With RPBE//rev-vdW-DF2, we obtain for CH3NH2* dissociation to CH2NH2* + H* at the (111) surface of platinum a forward activation barrier from the adsorbed reactant of 1.29 eV and a saddle-point energy with respect to the gaseous reactant of 0.64 eV.
Calculations on the step SiH2Cl2* → SiHCl2* + H* on Cl-precovered CsCl-type RuSi(110) (Ru/Si termination, 7.2 Cl nm⁻²) (slab cell with a surface area of 0.97 nm²) with RPBE//rev-vdW-DF2 (remark: the layer rearranges into a higher form than its reference, and a lower one may exist; the surface itself rearranges; the reactant is unbound in this method, so this means little) yield a forward activation barrier from the adsorbed reactant of 0.20 eV.
With optB88-vdW//rev-vdW-DF2, we obtain for COH(ads) → OH(ads) + C(ads) on the mixed Al/Cu-terminated θ-CuAl2(101) surface (remark: the same calculation in rev-vdW-DF2 missed its lab check) a forward activation barrier from the adsorbed reactant of 0.10 eV.
Calculations on *RuOF4 → *RuF4 + *O on CH3*-precovered Ru(0001), 5.9 CH3* nm⁻² (slab cell with a surface area of 1.02 nm²) with r2SCAN+rVV10//rev-vdW-DF2 (remark: the same calculation in rev-vdW-DF2 missed its lab check on clean surfaces' barriers) yield a forward activation barrier from the adsorbed reactant of 0.11 eV and an E_TS(covered) − E_TS(clean), both relative to the gas phase of 0.48 eV.
With optB88-vdW//rev-vdW-DF2, we obtain for the formation of Ni(CH2CHCH2)* and cyclo[CCHCHCHCH]* from Ni(cyclo[CCHCHCHCH])(CH2CHCH2)* on the Ni2Al3(10-11) surface terminated by Al atoms (remark: the same calculation in rev-vdW-DF2 missed its lab check; an adsorbate's ring lies on the surface, and has nearly left its metal) a forward activation barrier from the adsorbed reactant of 0.34 eV.
Calculations on *CH2OH → *CHOH + *H on the Al/Ru-terminated RuAl(110) facet with RPBE//rev-vdW-DF2 yield a forward activation barrier from the adsorbed reactant of 0.09 eV.
With optB88-vdW//rev-vdW-DF2, we obtain for the reaction Sc(Me-amd)Cp2* → Sc(Me-amd)(Cp)* + (Cp)* on Al/Sc-terminated Al3Sc(111) precovered with 6.9 CH3 per nm² (2.03 nm² cell, Me-amd: N,N'-dimethylacetamidinate) (remark: the same calculation in rev-vdW-DF2 missed its lab check on clean surfaces' barriers; only an estimate, as no saddle converged) a forward activation barrier from the adsorbed reactant of 1.88 eV and a saddle-point energy with respect to the gaseous reactant of 0.94 eV.
With rev-vdW-DF2, we obtain for the reaction CH2F2* → CHF2* + H* on Rh(100) (remark: this method missed its lab check) a forward activation barrier from the adsorbed reactant of 0.53 eV and a saddle-point energy with respect to the gaseous reactant of 0.31 eV.
Calculations on the reaction SiH4* → SiH3* + H* on Si-terminated PtSi(011) (axes b < a < c) precovered with 3.8 CH3 per nm² (1.58 nm² cell) with RPBE//rev-vdW-DF2 (remark: the reactant is unbound in this method, so this means little) yield a forward activation barrier from the adsorbed reactant of 0.76 eV.
With rev-vdW-DF2, we obtain for the reaction RhCl(CO)* → RhCl* + CO* on Si-terminated MnP-type RhSi(011) (axes b < a < c) precovered with 3.8 Cl per nm² (slab cell with a surface area of 1.58 nm²) (remark: this method missed its lab check on clean surfaces' barriers; the barrier may be too high, as the path starts above the reactants' lowest state; the saddle has no imaginary mode on a rigid slab) a forward activation barrier from the adsorbed reactant of 1.06 eV and a reverse activation energy relative to the separately adsorbed products of 0.78 eV.
With r2SCAN+rVV10//rev-vdW-DF2, we obtain for *HCOOH → *HCOO + *H on CH2CHCH2*-precovered Mo(110), 2.7 CH2CHCH2* nm⁻² (slab cell with a surface area of 1.12 nm²) (remark: the same calculation in rev-vdW-DF2 missed its lab check on clean surfaces' barriers; further bonds break past the saddle) a forward activation barrier from the adsorbed reactant of 0.41 eV, a reverse activation energy relative to the separately adsorbed products of 1.83 eV and an E_TS(covered) − E_TS(clean), both relative to the gas phase of -0.02 eV.
With RPBE//rev-vdW-DF2, we obtain for the reaction SiHN(C(CH3)(NCH3))(CH3)* → Me-amd* + SiH* on Co/Si-terminated CoSi2(110) (Me-amd: N,N'-dimethylacetamidinate) (remark: the barrier may be too low, as DFT didn't follow the whole path; an earlier saddle may be higher) a forward activation barrier from the adsorbed reactant of 0.22 eV.
With r2SCAN+rVV10//rev-vdW-DF2, we obtain for the decomposition SiH3N(CH3)2* → N(CH3)2* + SiH3* at 0.6 iPr-dad nm⁻² precoverage on Co/Si-terminated CoSi(100) (1.56 nm² cell, iPr-dad: 1,4-diisopropyl-1,4-diazabutadiene) (remark: the same calculation in rev-vdW-DF2 missed its lab check on clean surfaces' barriers; it may split as it lands; the energy of spin polarization is rev-vdW-DF2's; only an estimate, as no saddle converged; the slab's lower magnetic state isn't used) a forward activation barrier from the adsorbed reactant of 1.37 eV.
With r2SCAN+rVV10//rev-vdW-DF2, we obtain for Ti5Si3(0001), Si/Ti-terminated: cyclo[CCCHCHCHCH]* → cyclo[CCCCHCHCH]* + H* (remark: the same calculation in rev-vdW-DF2 missed its lab check; run without spin, with rev-vdW-DF2's change with spin added; the program warned about an electronic state) a forward activation barrier from the adsorbed reactant of 1.32 eV.
With RPBE//rev-vdW-DF2, we obtain for BHOC(CH3)(CHC(CH3)(O))(a) → BOC(CH3)(CHC(CH3)(O))(a) + H(a) on iridium(100) (remark: the saddle is mainly another motion than the bond's breaking) a forward activation barrier from the adsorbed reactant of 0.07 eV.
With rev-vdW-DF2, we obtain for Ta(CH3O)(NH2)* dissociation into Ta(CH3O)* + NH2* on the nitrogen-terminated (10-11) surface of ε-TaN (remark: this method missed its lab check) a forward activation barrier from the adsorbed reactant of 0.68 eV.